{"formula": "(100) silver gallium disulfide surface", "sg": "Pmn21, No. 31", "case": "5.8 Å film", "xc": "DFT-HSE06", "EA [eV]": 3.7}
{"formula": "(010) Mo5Ti3 surface", "sg": "C2/m, No. 12", "case": "11.2 Å film", "xc": "r2SCAN+D3(BJ)-ATM", "surface energy γ [J m⁻²]": 2.8}
{"formula": "Sn2HfSe6", "sg": "P-31m, No. 162", "case": "freestanding sheet, 1 layer", "xc": "HSE06+D3", "ionization potential (IP) [eV]": 6.7}
{"formula": "PtCs3H5", "sg": "P4/mbm, No. 127", "case": "K at the Cs position (14-fold site), 1 in 12", "xc": "DFT-HSE06", "a [angstrom]": 8.228, "cell length c [angstrom]": 6.198, "average of the 2 shortest interatomic distances from the doping site [angstrom]": 2.784, "relative change in mean atomic volume [%]": -1.080}
{"formula": "1T-zirconium(IV) telluride", "sg": "P-3m1, No. 164", "case": "K at the Zr position, 1 in 9", "xc": "DFT-HSE06", "remark": "doubtful: it includes the strain energy of another functional's geometry", "substitutional energy [eV]": 4.0}
{"formula": "CuPtBa2Sb2", "sg": "P-6m2, No. 187", "xc": "MS-PBEl", "remark": "doubtful", "density of states within about 0.4 eV of the Fermi energy [states/eV per atom]": 0.368}
{"formula": "KMnCO3F", "sg": "P-6c2", "case": "neutral O vacancy, 42-atom cell", "xc": "PBEsol+U", "remark": "not the ground state", "net magnetic moment of the simulation cell (spin only) [μB]": 30, "largest on-site spin moment [μB]": 4.720}
{"formula": "AgCu4Sn", "sg": "F-43m", "case": "Al substituting for Sn, 1 in 4", "xc": "DFT-r2SCAN", "density of states within about 0.4 eV of the Fermi energy [states/eV per atom]": 0.360}
{"formula": "In2Al3PAs4", "sg": "Cm", "xc": "DFT-PBEsol", "ΔE_f [eV per atom]": -0.4}
{"formula": "Fe3As", "sg": "Pm-3m", "case": "(111) surface, 4.1 Å film", "xc": "MS-B86bl", "remark": "doubtful", "spin polarisation near the Fermi level [%]": -6.42}
{"formula": "(010) AuKSe surface", "sg": "Cmcm, No. 63", "case": "4.1 Å film", "xc": "DFT-HSE06", "theoretical lowest direct band-gap energy E_dir [eV]": 2.686}
{"formula": "CoMnNbHf", "sg": "F-43m, No. 216", "xc": "DFT-PBEsol", "density of states within about 0.4 eV of the Fermi energy [states/eV per atom]": 0.727, "spin polarisation near the Fermi level [%]": 24.53, "largest on-site spin moment [μB]": 0.908}
{"formula": "InKCs2F4", "sg": "Cm, No. 8", "xc": "DFT-HSE06", "cell volume per atom [Å^3/atom]": 26}
{"formula": "MgAs2O6", "sg": "P-31m", "xc": "PBEsol+D3(BJ)", "average high-frequency dielectric constant": 3.604, "orientationally averaged refractive index in the long-wavelength limit": 1.898, "birefringence (n_e − n_o)": -0.216}
{"formula": "AuAlS2", "sg": "P2/c", "case": "(110) surface, 6.3 Å film", "xc": "r2SCAN+D4", "theoretical E_gap [eV]": 2.6}
{"formula": "GaBa3O5", "sg": "I4/mcm, No. 140", "case": "neutral missing Ba atom (8-fold site), 36-atom cell, from the pure elements", "xc": "OFR2", "remark": "doubtful: it includes the strain energy of another functional's geometry", "formation enthalpy [eV]": 8.6}